Computed values

Formula & Space group & Case & Functional & Remark & Result \\
\hline
BaCaMgTe$_3$ & Cmcm & (100) plane strained biaxially by -3% & DFT (PBEsol) & - & strain energy 8.913 meV atom⁻¹; average in-plane stress (tensile positive) -1.493 GPa \\
m-HfO$_2$ & - & +1.5% shear, axes [100] and [010] & PET-OMat-S (machine-learned potential) & - & strain energy 1.054 meV atom⁻¹; shear stress 1.938 GPa \\
MgZnPb$_2$As$_4$ & I-4 & under uniaxial strain of -1.2% in the [100] direction & DFT (r2SCAN) & - & strain energy 0.469 meV atom⁻¹; uniaxial stress σ (positive in tension) -0.453 GPa \\
MgInAlTe$_4$ & I-4 & +2% uniaxial deformation along [100], cell otherwise fixed & DFT (r2SCAN) & - & strain energy 1.633 meV atom⁻¹; uniaxial stress σ (positive in tension) 0.756 GPa \\
MgSiO$_3$ post-perovskite & Cmcm & under uniaxial strain of -2% in the [010] direction & PET-OMat-S+D3(BJ) (machine-learned potential) & - & strain energy 3.926 meV atom⁻¹; uniaxial stress σ (positive in tension) -7.712 GPa \\
CuBiOTe & P4/nmm & +1.5% uniaxial deformation along [100], cell otherwise fixed & HSEsol+SOC & - & strain energy 1.875 meV atom⁻¹; uniaxial stress σ (positive in tension) 2.064 GPa \\
Mg$_4$TeSe$_3$ & Pm-3m & under biaxial strain of +2% in the (111) plane, other dimensions fixed & mBEEF & - & strain energy 7.791 meV atom⁻¹; average in-plane stress (tensile positive) 2.837 GPa \\
zircon-type LuVO$_4$ & - & (001) plane strained biaxially by +0.8% & DFT (r2SCAN) & - & strain energy 1.374 meV atom⁻¹; average in-plane stress (tensile positive) 2.117 GPa \\
KTaO3 & Pm-3m & +1.5% biaxial strain in the (110) plane, other dimensions held & DFT (PBEsol) & - & strain energy 7.888 meV atom⁻¹; average in-plane stress (tensile positive) 6.785 GPa \\
IO$_2$F & Cc & (010) plane strained biaxially by +3% & PBEsol+D3(BJ) & doubtful: it relaxed to a cell whose proportions differ from the given one's by over 8% & strain energy 6.140 meV atom⁻¹; average in-plane stress (tensile positive) 2.211 GPa \\
LaYCu$_2$S$_4$ & P-3m1 & under biaxial strain of +1.5% in the (11-20) plane, other dimensions fixed & optB88-vdW & - & strain energy 5.969 meV atom⁻¹; average in-plane stress (tensile positive) 2.201 GPa \\
Hg2Mg2Se3Te & P-4m2 & +1.6% biaxial strain in the (100) plane, other dimensions held & PET-MAD-S 1.6 (machine-learned potential) & - & strain energy 4.658 meV atom⁻¹; average in-plane stress (tensile positive) 1.532 GPa \\